Q: What does r2SCAN+rVV10 give for the reaction C6H6O3P* + H* → C6H6 + HO3P* at a full inhibitor layer of phenylphosphonic acid (bound by PhPO3H2 + OH* → PC6H5O3* + H* + H2O; 3.3 per nm²) on OH-terminated amorphous HfO2 (6.7 OH nm⁻²) (1.19 nm² cell) (remark: this method missed its lab check on layers' densities and losses; one patch of a glass that a learned potential made)?
A: The activation barrier is 2.53 eV.

Q: What does optB88-vdW//r2SCAN+rVV10 give for the reaction [C5HF6O2]* + Mo(CO)6 → [C5HF6O2]Mo(CO)5* + CO at a full inhibitor layer of hexafluoroacetylacetone (enol) (bound by Hhfac → C5HO2F6* + ½ H2; 2.8 per nm²) on bare TiN(100) slab (1.78 nm² cell) (remark: not checked against measurements; from a constrained structure, not a true saddle; its electronic state is in doubt)?
A: The activation barrier (from the adsorbed state) is 5.04 eV.